First-principles data

Sr₂RhC₂ (P-3m1, no. 164) by r²SCAN -> principal component of the electric field gradient at the strontium site 7.46 ×10²¹ V/m², asymmetry parameter of the electric field gradient at Sr 0.00, magnitude of the Sr quadrupole coupling constant 55.0 MHz, highest pure quadrupole resonance frequency of strontium 9.17 MHz, principal component of the electric field gradient at the rhodium site -22.5 ×10²¹ V/m², asymmetry parameter of the electric field gradient at Rh 0.00
langasite (P3, no. 143) by r²SCAN -> principal component of the electric field gradient at the lanthanum site -12.6 ×10²¹ V/m², asymmetry parameter of the electric field gradient at La 0.39, magnitude of the La quadrupole coupling constant 62.8 MHz, highest pure quadrupole resonance frequency of lanthanum 13.3 MHz, principal component of the electric field gradient at the silicon site -2.15 ×10²¹ V/m², asymmetry parameter of the electric field gradient at Si 0.00
HfTiSi₂As₂ (P4mm, no. 99) by r²SCAN -> principal component of the electric field gradient at the hafnium site 4.69 ×10²¹ V/m², asymmetry parameter of the electric field gradient at Hf 0.00, magnitude of the Hf quadrupole coupling constant 382 MHz, highest pure quadrupole resonance frequency of hafnium 81.9 MHz, principal component of the electric field gradient at the titanium site -0.88 ×10²¹ V/m², asymmetry parameter of the electric field gradient at Ti 0.00
Zr₆Co₅Cu (Immm, no. 71) by r²SCAN -> principal component of the electric field gradient at the copper site 0.28 ×10²¹ V/m², asymmetry parameter of the electric field gradient at Cu 0.57, magnitude of the Cu quadrupole coupling constant 1.50 MHz, highest pure quadrupole resonance frequency of copper 0.792 MHz
CuInCl4 (I-4) by r²SCAN+rVV10 -> principal component of the electric field gradient at the copper site -0.95 ×10²¹ V/m², asymmetry parameter of the electric field gradient at Cu 0.00, magnitude of the Cu quadrupole coupling constant 5.07 MHz, highest pure quadrupole resonance frequency of copper 2.53 MHz, principal component of the electric field gradient at the indium site -0.67 ×10²¹ V/m², asymmetry parameter of the electric field gradient at In 0.00
SrCu2F8 (I-4) by r²SCAN -> principal component of the electric field gradient at the copper site -22.8 ×10²¹ V/m², asymmetry parameter of the electric field gradient at Cu 0.02, magnitude of the Cu quadrupole coupling constant 121 MHz, highest pure quadrupole resonance frequency of copper 60.6 MHz
Ti₃VMo (P2₁/m, no. 11) by r²SCAN -> principal component of the electric field gradient at the vanadium site 0.98 ×10²¹ V/m², asymmetry parameter of the electric field gradient at V 0.67, magnitude of the V quadrupole coupling constant 1.23 MHz, highest pure quadrupole resonance frequency of vanadium 0.251 MHz, principal component of the electric field gradient at the molybdenum site 1.06 ×10²¹ V/m², asymmetry parameter of the electric field gradient at Mo 0.41
Sr₂YCoO₆ (I4/mmm, no. 139) by r²SCAN+U -> principal component of the electric field gradient at the strontium site -1.76 ×10²¹ V/m², asymmetry parameter of the electric field gradient at Sr 0.00, magnitude of the Sr quadrupole coupling constant 12.9 MHz, highest pure quadrupole resonance frequency of strontium 2.16 MHz, principal component of the electric field gradient at the yttrium site 1.42 ×10²¹ V/m², asymmetry parameter of the electric field gradient at Y 0.00
SrAu₆InSb₂ (Cmcm, no. 63) by r²SCAN -> principal component of the electric field gradient at the strontium site 2.75 ×10²¹ V/m², asymmetry parameter of the electric field gradient at Sr 0.45, magnitude of the Sr quadrupole coupling constant 20.3 MHz, highest pure quadrupole resonance frequency of strontium 3.33 MHz, principal component of the electric field gradient at the indium site 20.4 ×10²¹ V/m², asymmetry parameter of the electric field gradient at In 0.57
Sc₁₂C₅O (C2/m, no. 12) by r²SCAN -> principal component of the electric field gradient at the oxygen site 0.19 ×10²¹ V/m², asymmetry parameter of the electric field gradient at O 0.01, magnitude of the O quadrupole coupling constant 0.115 MHz, highest pure quadrupole resonance frequency of oxygen 0.035 MHz
CaZn₃(CO₃)₄ (R32, no. 155) by r²SCAN -> principal component of the electric field gradient at the calcium site -1.94 ×10²¹ V/m², asymmetry parameter of the electric field gradient at Ca 0.00, magnitude of the Ca quadrupole coupling constant 1.91 MHz, highest pure quadrupole resonance frequency of calcium 0.410 MHz, principal component of the electric field gradient at the zinc site -1.02 ×10²¹ V/m², asymmetry parameter of the electric field gradient at Zn 0.36
TlHCl₂ (I4/mcm, no. 140) by r²SCAN+rVV10 -> principal component of the electric field gradient at the chlorine site 11.3 ×10²¹ V/m², asymmetry parameter of the electric field gradient at Cl 0.10, magnitude of the Cl quadrupole coupling constant 22.3 MHz, highest pure quadrupole resonance frequency of chlorine 11.2 MHz
CuCdF₄ (I4/mcm, no. 140) by r²SCAN+U -> principal component of the electric field gradient at the fluorine site 7.31 ×10²¹ V/m², asymmetry parameter of the electric field gradient at F 0.92
La₂Ni₃As (Fmmm, no. 69) by r²SCAN -> principal component of the electric field gradient at the arsenic site -5.78 ×10²¹ V/m², asymmetry parameter of the electric field gradient at As 0.02, magnitude of the As quadrupole coupling constant 43.5 MHz, highest pure quadrupole resonance frequency of arsenic 21.7 MHz
Pd₂Cu₂Au₇ (Immm, no. 71) by r²SCAN -> principal component of the electric field gradient at the copper site -1.09 ×10²¹ V/m², asymmetry parameter of the electric field gradient at Cu 0.60, magnitude of the Cu quadrupole coupling constant 5.78 MHz, highest pure quadrupole resonance frequency of copper 3.06 MHz
Ti₃MoMn (Cmcm, no. 63) by r²SCAN -> principal component of the electric field gradient at the molybdenum site -1.19 ×10²¹ V/m², asymmetry parameter of the electric field gradient at Mo 0.33, magnitude of the Mo quadrupole coupling constant 0.631 MHz, highest pure quadrupole resonance frequency of molybdenum 0.185 MHz, principal component of the electric field gradient at the manganese site -0.89 ×10²¹ V/m², asymmetry parameter of the electric field gradient at Mn 0.52
InSnBi₂ (P4/mmm, no. 123) by r²SCAN+rVV10 -> principal component of the electric field gradient at the indium site -0.21 ×10²¹ V/m², asymmetry parameter of the electric field gradient at In 0.00, magnitude of the In quadrupole coupling constant 4.01 MHz, highest pure quadrupole resonance frequency of indium 0.668 MHz, principal component of the electric field gradient at the tin site -1.10 ×10²¹ V/m², asymmetry parameter of the electric field gradient at Sn 0.00
MgAg3ZnGa (P21/m) by r²SCAN -> principal component of the electric field gradient at the magnesium site -0.58 ×10²¹ V/m², asymmetry parameter of the electric field gradient at Mg 0.33, magnitude of the Mg quadrupole coupling constant 2.81 MHz, highest pure quadrupole resonance frequency of magnesium 0.824 MHz, principal component of the electric field gradient at the zinc site -1.88 ×10²¹ V/m², asymmetry parameter of the electric field gradient at Zn 0.77
SmRe₄Si₂ (P4₂/mnm, no. 136) by r²SCAN -> principal component of the electric field gradient at the rhenium site 6.59 ×10²¹ V/m², asymmetry parameter of the electric field gradient at Re 0.89, magnitude of the Re quadrupole coupling constant 309 MHz, highest pure quadrupole resonance frequency of rhenium 83.3 MHz, principal component of the electric field gradient at the silicon site 1.94 ×10²¹ V/m², asymmetry parameter of the electric field gradient at Si 0.57
Y₂ScB₆ (Pbam, no. 55) by r²SCAN -> principal component of the electric field gradient at the scandium site -2.31 ×10²¹ V/m², asymmetry parameter of the electric field gradient at Sc 0.56, magnitude of the Sc quadrupole coupling constant 12.3 MHz, highest pure quadrupole resonance frequency of scandium 2.55 MHz
SrGaPO (P6₃mc, no. 186) by r²SCAN -> principal component of the electric field gradient at the strontium site 7.74 ×10²¹ V/m², asymmetry parameter of the electric field gradient at Sr 0.00, magnitude of the Sr quadrupole coupling constant 57.1 MHz, highest pure quadrupole resonance frequency of strontium 9.52 MHz, principal component of the electric field gradient at the gallium site -3.40 ×10²¹ V/m², asymmetry parameter of the electric field gradient at Ga 0.00
C14 W₂Ni₃Si by r²SCAN -> principal component of the electric field gradient at the silicon site -1.73 ×10²¹ V/m², asymmetry parameter of the electric field gradient at Si 0.00
InGa₂NpI₆ (R3, no. 146) by r²SCAN+U -> principal component of the electric field gradient at the indium site 0.60 ×10²¹ V/m², asymmetry parameter of the electric field gradient at In 0.00, magnitude of the In quadrupole coupling constant 11.1 MHz, highest pure quadrupole resonance frequency of indium 1.86 MHz
Zr6CoIn2 (P-62m) by r²SCAN -> principal component of the electric field gradient at the cobalt site 8.77 ×10²¹ V/m², asymmetry parameter of the electric field gradient at Co 0.00, magnitude of the Co quadrupole coupling constant 89.0 MHz, highest pure quadrupole resonance frequency of cobalt 19.1 MHz, principal component of the electric field gradient at the indium site 15.7 ×10²¹ V/m², asymmetry parameter of the electric field gradient at In 0.00